fragmentation of a free MnS molecule into Mn⁺ + S⁻ by inelastic electron scattering by B2GP-PLYP-D3(BJ)//ωB97X-D3(BJ) (remark: not checked against measurements) => thermodynamic threshold energy at 0 K 8.02 eV
gas-phase dissociative ionization e⁻ + SnMe2(SiH3) → SnMe(SiH3) + CH3⁺ + 2 e⁻ by CCSD(T)//ωB97X-D3(BJ) (remark: not checked against measurements) => thermodynamic threshold energy at 0 K 11.60 eV
gas-phase DEA reaction CrO2Cl + e⁻ → CrO2⁻ + Cl by ωB97M-V//ωB97X-D3(BJ) (remark: not checked against measurements; the double hybrid and the other functionals disagree) => thermodynamic threshold energy at 0 K 0.97 eV
gas-phase ion-pair dissociation e⁻ + SiBr3I → SiBr3⁺ + I⁻ + e⁻ by ωB97M-V//ωB97X-D3(BJ) (remark: not checked against measurements) => thermodynamic threshold energy at 0 K 7.55 eV
gas-phase dissociative electron attachment e⁻ + Rh(allyl)3 → Rh(allyl)2⁻ + allyl by ωB97M-V//ωB97X-D3(BJ) (remark: not checked against measurements) => thermodynamic threshold energy at 0 K 0.57 eV
the gas-phase dissociative ionization e⁻ + BMe2(NCO) → BMe2 + NCO⁺ + 2 e⁻ by PBE0-D3(BJ)//ωB97X-D3(BJ) (remark: not checked against measurements) => thermodynamic threshold energy at 0 K 17.51 eV
gas-phase DEA pathway from Se(NCO)2 to the fragment anion NCO⁻ and its neutral counterpart Se(NCO) by ωB97M-V//ωB97X-D3(BJ) (remark: not checked against measurements) => thermodynamic threshold energy at 0 K -1.04 eV
gas-phase ion-pair formation e⁻ + TeMe(SMe) → TeMe⁺ + SMe⁻ + e⁻ by B2GP-PLYP-D3(BJ)//ωB97X-D3(BJ) (remark: not checked against measurements) => thermodynamic threshold energy at 0 K 8.69 eV
gas-phase ion-pair formation e⁻ + AsH2Me → AsHMe⁺ + H⁻ + e⁻ by B2GP-PLYP-D3(BJ)//ωB97X-D3(BJ) (remark: not checked against measurements) => thermodynamic threshold energy at 0 K 10.97 eV
gas-phase DEA reaction BHCl2 + e⁻ → BHCl⁻ + Cl by B2GP-PLYP-D3(BJ)//ωB97X-D3(BJ) (remark: not checked against measurements) => thermodynamic threshold energy at 0 K 4.61 eV
gas-phase dissociative ionization e⁻ + Si(GeH3)(OMe)3 → Si(GeH3)(OMe)2⁺ + OCH3 + 2 e⁻ by B2GP-PLYP-D3(BJ)//ωB97X-D3(BJ) (remark: not checked against measurements) => thermodynamic threshold energy at 0 K 10.93 eV
electron-induced gas-phase heterolytic cleavage of GaH2(NiPr2) to GaH2⁻ and NiPr2⁺ with rearrangement of the cation by PBE0-D3(BJ)//ωB97X-D3(BJ) (remark: not checked against measurements) => thermodynamic threshold energy at 0 K 7.28 eV